First-principles data

r²SCAN with HSE06's shift predicts that glassy ZnO-doped GeO2 (7 mol% ZnO) (remark: a learned potential made the glass) has a calculated Tauc gap of 4.805 eV and a refractive index at 633 nm of 1.639.
r²SCAN with HSE06's shift predicts that amorphous B57Al43 oxide (remark: a learned potential made the glass) has a calculated Tauc gap of 7.099 eV and a refractive index at 633 nm of 1.568.
r²SCAN with HSE06's shift gives glassy Se36Ge32Sb32 (remark: a learned potential made the glass; this method failed a lab check: Tauc gap, between like materials) a calculated Tauc gap of 0.394 eV.
r²SCAN with HSE06's shift predicts that glassy As42Te35Ge23 (remark: a learned potential made the glass; this method failed a lab check: Tauc gap, between like materials) has a calculated Tauc gap of 0.624 eV.